* O2Si(010) slab (P-1), O termination above Si, from the bulk band edges: DFT-HSE06 ionization energy 10.75 eV; vs experiment: O2Si (amorphous): ionisation energy 9.4 eV
* hexagonal BaAl2O4 (P63), interstitial H: DD-RSH-CAM transition level above valence band (+1/-1) 5.52 eV, transition level below conduction band (+1/-1) 2.52 eV
* LaGaOS2 (Pbcm), N on O's site: r2SCAN with HSE06 band edges (remark: further charges may be stable) transition level above valence band (0/-1) 0.49 eV, transition level below conduction band (0/-1) 2.55 eV
* β-Ga2O3 (C2/m), Mg dopant on a Ga site adjacent to a F dopant on an O site: DFT-r2SCAN lowest energy found relative to the nearest pair (charge 0, 3.53 Å apart) 0.35 eV, lowest energy found relative to the nearest pair (charge 0, 3.65 Å apart) 0.43 eV, lowest energy found relative to the nearest pair (charge 0, 4.4 Å apart) 0.42 eV